Computed values

compound  symmetry  system  method  remark  work function [eV]
ScTi2N2 (010)  Immm, #71  8.2 Å film  DFT-PBEsol  -  3.12
As2Se3  -  Si substituting for As (6-fold site) in a sheet, 6.25% Si  DFT-PBEsol  -  4.38
Ta5Cu4Ge4 (101)  I4/m, #87  10.3 Å film  r2SCAN+SOC  -  4.27
Hf4SbAsP2 (11-20)  P-6m2, #187  7.4 Å film  rev-vdW-DF2  -  4.32
Sc3Rh2 (0001)  P-3m1, #164  11.0 Å film  r2SCAN+rVV10  -  2.93
La2PtCuGe4  Amm2  (010) surface, 10.9 Å film  DFT-r2SCAN  -  3.80
Ir4Al  -  (100) film, about 9 Å thick ({310} on the underlying cubic axes), with Pt for the outermost Ir  vdW-DF  -  4.78
NdNiSb2 (100)  P4/nmm, #129  4.3 Å film  DFT-PBEsol  -  3.95
Ti4NbGa3 (101)  I4/mcm, #140  9.0 Å film  DFT-r2SCAN  doubtful  3.99
CaMgP  I4/mmm  (100) surface, 6.1 Å film  DFT-HSE06  -  3.33
HfZr2Ga2 (100)  P4/mbm, #127  10.8 Å film  r2SCAN+rVV10  -  3.82
ordered ZrSe0.75Te1.25  Pm, #6  sheet, 1 layer  DFT (LDA)  -  5.13